Computed values

Q: What does RPBE//rev-vdW-DF2 give for SiCl4 adsorbed on Si-terminated tetragonal MoSi2(112) precovered with 4.0 PF3 per nm² (1.24 nm² cell) (remark: the same calculation in rev-vdW-DF2 missed its lab check on clean surfaces; the surface itself rearranges; the layer rearranges into a lower form than its reference; an adsorbed state may be short-lived; the layer has a lower arrangement that the search missed; the search may have missed a lower arrangement of the layer)?
A: The surface binding energy of the adsorbate, E_b (negative if bound) is 0.20 eV and the ΔΔE_ads vs. clean surface (positive = weaker binding) is -0.03 eV.

Q: What does rev-vdW-DF2 give for Ru(EtCp)(dmpd) adsorbed on Ru(10-15) precovered with 5.9 O per nm² (1.69 nm² cell, dmpd: 2,4-dimethylpentadienyl) (remark: this method missed its lab check on clean surfaces; the layer rearranges into a higher form than its reference, and a lower one may exist; the search may have missed a lower arrangement of the layer)?
A: The surface binding energy of the adsorbate, E_b (negative if bound) is -3.12 eV and the ΔΔE_ads vs. clean surface (positive = weaker binding) is 1.00 eV.

Q: What does RPBE//rev-vdW-DF2 give for atomic Cl on Al-precovered (12.8 nm⁻²) Al/Ni-terminated NiAl(110) (periodic surface cell of 0.94 square nanometres) (remark: the same calculation in rev-vdW-DF2 missed its lab check on clean surfaces; the surface itself rearranges)?
A: The surface binding energy of the adsorbate, E_b (negative if bound) is -3.64 eV and the ΔΔE_ads vs. clean surface (positive = weaker binding) is -0.86 eV.

Q: What does RPBE//rev-vdW-DF2 give for Al(CH3)3 on RuAl(100), Al termination, precovered with 3.1 (Cp) per nm² (periodic surface cell of 1.61 square nanometres) (remark: the same calculation in rev-vdW-DF2 missed its lab check on clean surfaces)?
A: The surface binding energy of the adsorbate, E_b (negative if bound) is 0.12 eV.

Task: estimate the optB88-vdW//rev-vdW-DF2 result for MoO2Br2 on CO/Mo(110) at a precoverage of 10.7 CO/nm² (periodic surface cell of 1.12 square nanometres) (remark: the same calculation in rev-vdW-DF2 missed its lab check on clean surfaces; it may split as it lands).
Answer: surface binding energy of the adsorbate, E_b (negative if bound) -1.11 eV and ΔΔE_ads vs. clean surface (positive = weaker binding) 4.27 eV

Task: estimate the ωB97M-V//r²SCAN+rVV10 result for BCl3 on unterminated Si(111)-(2×2) adatom/rest-atom surface (molecular adsorbate, areal density 0.65 nm⁻²) (remark: the same calculation in r2SCAN+rVV10 missed its lab check; at best metastable, as a reacted form is lower in r2SCAN+rVV10).
Answer: adsorption energy, negative when adsorption is favourable -1.61 eV

Task: estimate the RPBE//rev-vdW-DF2 result for Ni(iPr-amd)2 adsorbed on Ni/Si-terminated NiSi(111) precovered with 2.6 H per nm² (1.54 nm² cell, iPr-amd: N,N'-diisopropylacetamidinate) (remark: the same calculation in rev-vdW-DF2 missed its lab check on clean surfaces; the layer rearranges into a higher form than its reference, and a lower one may exist).
Answer: surface binding energy of the adsorbate, E_b (negative if bound) -0.01 eV

Q: What does RPBE//rev-vdW-DF2 give for atomic F on Si-terminated PtSi(011) (b < a < c setting) with 12.7 Pt per nm² preadsorbed (periodic surface cell of 1.58 square nanometres) (remark: the same calculation in rev-vdW-DF2 missed its lab check on clean surfaces; the surface itself rearranges; the layer has a lower arrangement that the search missed; the layer is metastable)?
A: The surface binding energy of the adsorbate, E_b (negative if bound) is -4.74 eV.

Q: What does HSE06-D3//r²SCAN+rVV10 give for CO2 on GaN(0001) where each top Ga atom carries either NH2 (three in four) or NH3 (one in four) (molecular adsorbate, areal density 0.95 nm⁻²) (remark: not checked against measurements; the slab has an unscreened polarization field; at best metastable, as a reacted form is lower in r2SCAN+rVV10)?
A: The adsorption energy, negative when adsorption is favourable is -0.21 eV.

Task: estimate the HSE06-D3//r²SCAN+rVV10 result for adsorbed MoCl5 on rutile TiO2(110) after chlorination to 2.6 terminal plus 2.6 bridging Cl per nm² (molecular adsorbate, areal density 0.87 nm⁻²) (remark: not checked against measurements; depends on the slab's thickness).
Answer: adsorption energy, negative when adsorption is favourable -1.38 eV

Q: What does HSE06-D3//r²SCAN+rVV10 give for TaCl5 adsorbate on a clean wurtzite ZnO(10-10) slab (molecular adsorbate, areal density 0.75 nm⁻²) (remark: not checked against measurements; at best metastable, as a reacted form is lower in r2SCAN+rVV10; a bond of the surface opens)?
A: The adsorption energy, negative when adsorption is favourable is -4.22 eV.

Task: estimate the r²SCAN+rVV10//rev-vdW-DF2 result for H2 adsorbed on the Ir(111) surface precovered with 5.8 × 10^14 N atoms/cm² (periodic surface cell of 1.03 square nanometres) (remark: the same calculation in rev-vdW-DF2 missed its lab check on clean surfaces; a stray imaginary mode, so a lower structure may lie near).
Answer: surface binding energy of the adsorbate, E_b (negative if bound) -0.09 eV and ΔΔE_ads vs. clean surface (positive = weaker binding) -0.04 eV

Task: estimate the r²SCAN+rVV10//rev-vdW-DF2 result for Rh(acac)(cod) adsorbed on Rh(211) (acac: acetylacetonate, cod: 1,5-cyclooctadiene) (remark: the same calculation in rev-vdW-DF2 missed its lab check; the slab's lower magnetic state isn't used).
Answer: surface binding energy of the adsorbate, E_b (negative if bound) -4.26 eV

Task: estimate the r²SCAN+rVV10 result for RuCp2 adsorbed on β-Si3N4(0001) with 6.0 Cl and 6.0 NH per nm² (molecular adsorbate, areal density 0.67 nm⁻²) (remark: not checked against measurements).
Answer: adsorption energy, negative when adsorption is favourable -0.42 eV